First-principles data

We ran DFT-PBEsol on rhombohedral Nb9Sn4C6 (R-3m, #166) and found that its density is 8.37 g/cm³, its energy above competing phases is 37 meV/atom and its states at Fermi level is 0.51 per eV per atom.
When tetragonal La2PtN2 (I4/mmm, #139) is calculated with r2SCAN+rVV10, the density is 9.42 g/cm³, the energy above competing phases is -133 meV/atom and the cohesive energy is 6.32 eV/atom.
When SbSe2 (C2/m) is calculated with r2SCAN+rVV10, the density is 5.69 g/cm³, the energy above competing phases is 44 meV/atom and the cohesive energy is 2.93 eV/atom.
We ran r2SCAN+U+rVV10 on triclinic NiMo2O7 (P-1, #2) and found that its density is 4.45 g/cm³.
We ran r2SCAN+rVV10 on monoclinic GdIn7TeSe19 (P21, #4) and found that its density is 5.28 g/cm³, its energy above competing phases is 93 meV/atom and its cohesive energy is 3.27 eV/atom.
We ran r2SCAN+D4 on BiOSe (I4/mmm) and found that its density is 8.24 g/cm³ and its energy above competing phases is 42 meV/atom.
We ran DFT-r2SCAN on trigonal CaZr8Mo4Sn3B20 (P-31m, #162) and found that its density is 6.33 g/cm³, its energy above competing phases is 102 meV/atom, its cohesive energy is 6.41 eV/atom and its states at Fermi level is 0.20 per eV per atom.
When hexagonal TiMoN2 (P63/mmc, #194) is calculated with DFT-r2SCAN, the density is 7.33 g/cm³, the cohesive energy is 6.01 eV/atom and the states at Fermi level is 0.69 per eV per atom.
We ran DFT-r2SCAN on hexagonal ZrNi5 (P63mc, #186) and found that its density is 8.68 g/cm³, its energy above competing phases is 10 meV/atom, its cohesive energy is 5.12 eV/atom and its states at Fermi level is 0.48 per eV per atom.
We ran DFT-r2SCAN on trigonal Ta9Sn2C6 (P-31m, #162) and found that its density is 13.01 g/cm³, its energy above competing phases is 201 meV/atom, its cohesive energy is 7.67 eV/atom and its states at Fermi level is 0.48 per eV per atom.
In the lab, NaAlO2 (orthorhombic, Pna21) shows a density of 2.754 g/cm³. We ran DFT-r2SCAN on orthorhombic NaAlO2 (Pbca, #61) and found that its density is 2.84 g/cm³, its energy above competing phases is 16 meV/atom and its cohesive energy is 5.39 eV/atom.
When orthorhombic NaScSnO4 (Pmc21, #26) is calculated with DFT-r2SCAN, the density is 4.99 g/cm³, the energy above competing phases is 6 meV/atom and the cohesive energy is 5.41 eV/atom.